First-principles data

When the initial uptake of MoCl5 after the inhibitor diethyl disulfide (100 Pa; a full layer wherever it stays) on bare W(110) vs. amorphous Si3N4, NH2 and NH densities 4.3 and 4.3 nm⁻² (precursor supplied at 10 Pa) is calculated with transition-state theory on rev-vdW-DF2//r²SCAN+rVV10 (no better than guessing on published processes) (remark: this method missed its lab check on sticking probabilities; first steps on ideal surfaces, not a film's selectivity; one patch of a glass that a learned potential made; the limits are for a further step that takes 1 s or no time; the slab has a lower form; this approach missed its lab check on selectivity; uptake on Si3N4 may be too high; uptake on W(110) is rough), the lower bound on log10 of the ratio of uptake rates, W(110) to Si3N4, at 550 °C is 0.4 and the upper bound of log_10(r_W(110)/r_Si3N4), r = uptake rate, at 550 °C is 1.4.